Ge(111), with one Cl on each top Ge atom, after adsorbing 1.6 Cl per nm², reaction HCl(g) → Cl(surface) + 1/2 H2(g), 1.25 nm² cell by RPBE//r2SCAN+rVV10 (remark: r2SCAN+rVV10 missed its lab check on metals; a rebuilt layer, which a real surface needn't reach) => mean energy of reaction for building up this coverage from zero 0.75 eV
initially clean Au(100) after adsorption of 3.0 I atoms per nm², reaction 1/2 I2(g) → I(surface), 1.34 nm² cell by rev-vdW-DF2//r2SCAN+rVV10 (remark: r2SCAN+rVV10 missed its lab check) => mean energy of reaction for building up this coverage from zero -1.29 eV, average reaction energy from 0.7 per nm² to this coverage -1.29 eV
initially bare cubic TaN(100), after adsorbing 7.8 F per nm², reaction F(g) → F(surface), 0.77 nm² cell by RPBE//r2SCAN+rVV10 (remark: not checked against measurements; r2SCAN+rVV10's magnetism here may be an artefact; the starting surface has a lower form) => mean energy of reaction for building up this coverage from zero -5.14 eV
H-passivated 4H-SiC(000-1), one H per surface C, after H→Cl exchange of 9.2 atoms per nm², reaction H(surface) + HCl(g) → Cl(surface) + H2(g), 0.98 nm² cell by RPBE//r2SCAN+rVV10 (remark: r2SCAN+rVV10 missed its lab check on metals; a rebuilt layer, which a real surface needn't reach; on the hexagonally stacked one of this polytype's two terraces) => mean energy of reaction for building up this coverage from zero 1.32 eV, average reaction energy from 6.1 per nm² to this coverage 1.47 eV
initially clean GaN(10-10) after adsorption of 12.2 H atoms per nm², reaction H(g) → H(surface), 0.99 nm² cell by r2SCAN+rVV10 (remark: not checked against measurements) => mean energy of reaction for building up this coverage from zero -3.28 eV
F/O/Ru(0001) coadsorption system (15.9 F/nm² added to 1/4 ML of hcp-site O in a 2×2 pattern), reaction 1/2 F2(g) → F(surface), 1.01 nm² cell by rev-vdW-DF2//r2SCAN+rVV10 (remark: r2SCAN+rVV10 missed its lab check; a rebuilt layer, which a real surface needn't reach) => average reaction energy from 11.9 per nm² to this coverage -1.93 eV
initially clean InP(110) after adsorption of 1.4 N atoms per nm², reaction NH3(g) → N(surface) + 3/2 H2(g), 1.47 nm² cell by r2SCAN+rVV10 (remark: this method missed its lab check on metals; a rebuilt layer, which a real surface needn't reach; this coverage is unstable against its neighbours, or a lower structure was missed) => mean energy of reaction for building up this coverage from zero 1.60 eV
bare 2×2-reconstructed Si(111) containing adatoms and rest atoms, following bromine adsorption to 15.6 × 10¹⁴ cm⁻², reaction HBr(g) → Br(surface) + 1/2 H2(g), 1.53 nm² cell by RPBE//r2SCAN+rVV10 (remark: r2SCAN+rVV10 missed its lab check on metals; a rebuilt layer, which a real surface needn't reach) => mean energy of reaction for building up this coverage from zero -0.61 eV
diamond(100)-(2×1), with one H on each dimer atom, after adsorbing 2.0 O per nm², reaction 1/2 O2(g) → O(surface), 1.01 nm² cell by RPBE//r2SCAN+rVV10 (remark: r2SCAN+rVV10 missed its lab check on metals; a rebuilt layer, which a real surface needn't reach) => mean energy of reaction for building up this coverage from zero -1.24 eV, average reaction energy from 1.0 per nm² to this coverage -1.39 eV
initially clean Mo(211) after adsorption of 8.3 S atoms per nm², reaction H2S(g) → S(surface) + H2(g), 0.97 nm² cell by r2SCAN+rVV10 (remark: this method missed its lab check; a rebuilt layer, which a real surface needn't reach; r2SCAN+rVV10's magnetism here may be an artefact) => mean energy of reaction for building up this coverage from zero -2.67 eV
initially bare α-Al2O3(0001), after replacing 7.3 O per nm² by S, reaction O(surface) + H2S(g) → S(surface) + H2O(g), 1.37 nm² cell by HSE06//r2SCAN+rVV10 (remark: not checked against measurements; a rebuilt layer, which a real surface needn't reach) => mean energy of reaction for building up this coverage from zero 0.56 eV, average reaction energy from 5.1 per nm² to this coverage 0.60 eV
initially bare monoclinic WO3(001), after adsorbing 1.8 HBr per nm², reaction HBr(g) → HBr(surface, split or whole), 1.08 nm² cell by HSE06//r2SCAN+rVV10 (remark: not checked against measurements) => mean energy of reaction for building up this coverage from zero -0.47 eV, average reaction energy from 0.9 per nm² to this coverage -0.65 eV
rearranged form of bare β-Si3N4(0001), after adsorbing 1.3 HF per nm², reaction HF(g) → HF(surface, split or whole), 1.50 nm² cell by r2SCAN+rVV10 (remark: not checked against measurements; its edge-sharing tetrahedra may be unusually reactive) => mean energy of reaction for building up this coverage from zero -4.34 eV, average reaction energy from 0.7 per nm² to this coverage -4.35 eV
reconstructed hydroxylated (0001) surface of hexagonal La2O3 with 2.5 of its OH groups per nm² replaced by bromine, reaction OH(surface) + 1/2 Br2(g) → Br(surface) + 1/2 O2(g) + 1/2 H2(g), 1.20 nm² cell by RPBE//r2SCAN+rVV10 (remark: not checked against measurements; a rebuilt layer, which a real surface needn't reach) => mean energy of reaction for building up this coverage from zero 0.77 eV
initially bare Nb(110), after adsorbing 19.6 O per nm², reaction H2O(g) → O(surface) + H2(g), 0.92 nm² cell by r2SCAN+rVV10 (remark: this method missed its lab check; a rebuilt layer, which a real surface needn't reach) => mean energy of reaction for building up this coverage from zero -2.35 eV
initially clean W(110) after adsorption of 1.2 N atoms per nm², reaction NH3(g) → N(surface) + 3/2 H2(g), 0.85 nm² cell by rev-vdW-DF2//r2SCAN+rVV10 (remark: r2SCAN+rVV10 missed its lab check) => mean energy of reaction for building up this coverage from zero -1.11 eV